DFT results

r2SCAN+rVV10 predicts that ordered Rb₀.₄Li₀.₆Br (space group C2/m) has an avg. Bader vol. (Rb) of 27.9 Å^3, an avg. Bader vol. (Li) of 3.9 Å^3 and an avg. Bader vol. (Br) of 42.7 Å^3.
r2SCAN+U+rVV10 predicts that Mn(SO₄)₂·2H₂O (space group P1̄) has an E above hull of 16 meV/atom and a density of 2.83 g/cc.
r2SCAN meta-GGA predicts that Zr₅Co₂ (space group C2/c) has a colour parameter L* of 80, a CIELAB a* of 0.00, a CIE b* of 2 and a chroma C* of 2.
HSE06 hybrid DFT gives MgCd2WO6 (space group P21/c) a computed minimum direct energy gap of 4.17 eV, a computed E_g (with SOC) of 3.98 eV and a computed min. direct gap (incl. SOC) of 4.12 eV.